Simulation summary

B4NPAs2 (P-42m) by WC (remark: doubtful: the gap is so narrow that the bands may be inverted) → harmonic mean of the directional hole effective masses 0.246 m0
Sr2ScTaO6 (P4/mmm) by DFT (PBEsol) (remark: doubtful) → harmonic mean of the directional hole effective masses 1.504 m0
Y3ScO6 (P3m1), on the lattice of La3ScO6 by DFT (PBE) (remark: doubtful) → harmonic mean of the directional hole effective masses 1.231 m0
WSSe, sheet, +0.8% biaxial strain in its plane by DFT (PBEsol) → harmonic mean of the directional hole effective masses 2.727 m0, E_strained − E_unstrained 1.948 meV/atom, mean in-plane stress (σ_xx + σ_yy)/2 (negative in compression) 1.254 N/m
anatase (TiO2), biaxially strained by -1% in the (100) plane by DFT (r2SCAN) → harmonic mean of the directional hole effective masses 1.440 m0, E_strained − E_unstrained 2.283 meV/atom, mean biaxial stress (tension positive) -3.295 GPa; vs experiment: unstrained TiO2 (anatase, I41/amd): hole mass 0.8 m_e
Sn2BiLiO6 (R3, rhombohedral), at p = 8 GPa by DFT (PBE) → harmonic mean of the directional hole effective masses 1.518 m0
α-PbO by LDA (VWN) → harmonic mean of the directional hole effective masses 2.562 m0
TaNb2AsO10 (Pm), -2% uniaxial strain along [010] by SCAN → harmonic mean of the directional hole effective masses 1.759 m0
Mg4SSe2Te (Pmm2, orthorhombic) by DFT (PBEsol) (remark: doubtful) → harmonic mean of the directional hole effective masses 0.672 m0
Ti2ZrSr3O9 (Cmmm, orthorhombic), biaxially strained by -1.5% in the (001) plane by DFT-LDA (remark: doubtful) → harmonic mean of the directional hole effective masses 1.156 m0
Ge3Si7 (R3m) by DFT-LDA → harmonic mean of the directional hole effective masses 0.161 m0
ordered Sn0.5Si0.5C (P-6m2, hexagonal) by rev-vdW-DF2 → harmonic mean of the directional hole effective masses 0.596 m0, Voigt–Reuss–Hill shear modulus 34.93 GPa, isotropic Young's modulus in the Voigt–Reuss–Hill (VRH) scheme 90.58 GPa, single-crystal elastic constant C11 356.0 GPa, single-crystal elastic constant C12 171.8 GPa
AgSbTi2O6 (R3, rhombohedral), biaxially strained by -0.75% in the (0001) plane by DFT (PBE) → harmonic mean of the directional hole effective masses 1.558 m0, E_strained − E_unstrained 1.152 meV/atom, mean biaxial stress (tension positive) -1.601 GPa
Zn2Cd3Sn3O8 (C2) by PBE+D3 → harmonic mean of the directional hole effective masses 0.817 m0
GeSi5 (P3m1, trigonal), biaxially strained by +1% in the (0001) plane by DFT (PBE) → harmonic mean of the directional hole effective masses 0.211 m0, E_strained − E_unstrained 2.686 meV/atom, mean biaxial stress (tension positive) 2.031 GPa
InBiSb4Se6Te3, sheet by DFT (PBE) → harmonic mean of the directional hole effective masses 0.547 m0
ordered Ge1.5Si1.5N4 (R3, rhombohedral), uniaxial strain ε = -1.2% along [0001] by DFT (PBEsol) (remark: doubtful) → harmonic mean of the directional hole effective masses 1.364 m0
Sn3PtS7Se (R3m) by DFT (PBE) → harmonic mean of the directional hole effective masses 0.852 m0
Hg3MgGe2Se8 (C2, monoclinic), biaxially strained by -0.8% in the (001) plane by DFT (r2SCAN) → harmonic mean of the directional hole effective masses 0.787 m0
ordered Cd0.5Zn0.5Te (P-4m2, tetragonal), biaxially strained by -1.2% in the (110) plane by DFT (r2SCAN) → harmonic mean of the directional hole effective masses 0.215 m0, E_strained − E_unstrained 1.516 meV/atom, mean biaxial stress (tension positive) -0.648 GPa
Na3As-type Na3Sb by DFT (r2SCAN) → harmonic mean of the directional hole effective masses 0.352 m0
NaLaHf2O6 (I-42m) by DFT (PBEsol) → harmonic mean of the directional hole effective masses 1.141 m0
SnZrGeSi3N8 (R3m, rhombohedral), uniaxial strain ε = +2.4% along [0001] by DFT (r2SCAN) → harmonic mean of the directional hole effective masses 0.375 m0, E_strained − E_unstrained 5.557 meV/atom, applied uniaxial stress (σ > 0 for tension) 6.957 GPa
SnGeSeS3 (P1), -1% uniaxial strain along [001] by DFT (PBEsol) (remark: doubtful) → harmonic mean of the directional hole effective masses 0.514 m0
baddeleyite-type HfO2 by DFT (PBEsol) → harmonic mean of the directional hole effective masses 2.398 m0
ordered Cd0.125Zn0.875Te (R3m, rhombohedral), biaxially strained by +2% in the (0001) plane by DFT (PBE) → harmonic mean of the directional hole effective masses 0.222 m0, E_strained − E_unstrained 5.985 meV/atom, mean biaxial stress (tension positive) 1.610 GPa
ordered Ge0.5Si0.5O2 (P21, monoclinic), +1.6% strain along [001], no Poisson relaxation by RPBE+D3 (remark: doubtful) → harmonic mean of the directional hole effective masses 2.717 m0
Hf3Si3N8 (P-6, hexagonal) by DFT (PBEsol) (remark: doubtful) → harmonic mean of the directional hole effective masses 1.956 m0
Ge8SSe4Te3 (Pm) by DFT-LDA → harmonic mean of the directional hole effective masses 0.337 m0
BiScO3 (R3c, rhombohedral) by DFT (PBE) (remark: doubtful) → harmonic mean of the directional hole effective masses 2.529 m0
scheelite-type WSrO4, biaxially strained by -4.5% in the (001) plane, cell otherwise fixed by WC → harmonic mean of the directional hole effective masses 2.074 m0
Ti2HfBaO7 (Imma, orthorhombic) by DFT (PBEsol) → harmonic mean of the directional hole effective masses 0.670 m0